DFT results

PET-OMat-S (machine-learned potential) predicts that Co2Al3 in I4/mmm has a lowest optical phonon at the zone centre (negative if imaginary) of 168.5 cm⁻¹.
r2SCAN meta-GGA predicts that monoclinic Ga2InCd3P3Se3 in Cm has a formation energy of -0.6 eV/atom.
DFT-LDA predicts that CaCd2ZnTe4 in R3m has a hole mass (harmonic mean over directions) of 0.355 m_e.
r2SCAN meta-GGA gives monoclinic InSbF6 in C2/m (+2.25% shear deformation between [100] and [010]) a static dielectric constant of 10.
DFT-LDA gives CaSr2Sb2 in P-3m1 (remark: doubtful: the gap is so narrow that the bands may be inverted) a mean electron effective mass of 0.38 m_e.
r2SCAN meta-GGA gives WC-type RuB a lowest optical phonon at the zone centre (negative if imaginary) of 534.2 cm⁻¹.
r2SCAN meta-GGA predicts that cubic K2SCl6 in Fm-3m has a hole mass (harmonic mean over directions) of 1.929 m_e.
PET-OMat-S (machine-learned potential) predicts that rhombohedral TiBaF6 in R-3m ([11-20] axis strained uniaxially by -1.2%) has a volume of 15 Å³/atom.
r2SCAN meta-GGA gives orthorhombic-I ZrO2 a lowest optical phonon at the zone centre (negative if imaginary) of 102.5 cm⁻¹, a mean electronic relative permittivity of 5.082 and a long-wavelength refractive index (mean over directions) of 2.254. In experiments on ZrO2 (cubic, Fm-3m), the refractive index is 2.17. In experiments on ZrO2 (phase not stated), the electronic permittivity is 4.8 (refractive index squared).
WC predicts that tetragonal Zn2MgS2Se in I-4m2 (+2.25% shear deformation between [110] and [001]) has a calculated smallest direct gap of 1.816 eV.
r2SCAN meta-GGA gives rhombohedral CaAg2GeCl6 in R3 a lowest optical phonon at the zone centre (negative if imaginary) of 32.67 cm⁻¹, a mean electronic relative permittivity of 3.793, a long-wavelength refractive index (mean over directions) of 1.948 and a birefringence (extraordinary less ordinary index) of -0.029.
DFT (PBEsol) gives rhombohedral TaAu3SSe3 in R3m a volume of 27 Å³/atom.
r2SCAN meta-GGA gives V3Ag in Cmmm a phonon-limited resistivity at 300 K of 41 μΩ cm.
optB88-vdW gives orthorhombic FePtIrTi in Pmmm a formation energy of -0.6 eV/atom.
r2SCAN meta-GGA gives cubic PtPdNb6 in Pm-3 a bulk modulus of 208 GPa.
HSE06 hybrid DFT gives tetragonal ordered ScW0.5Mo0.5 in P4mm a density of states within about 0.2 eV of the Fermi level of 0.526 states/eV per atom and a mean Fermi velocity of 4.324 10⁵ m/s.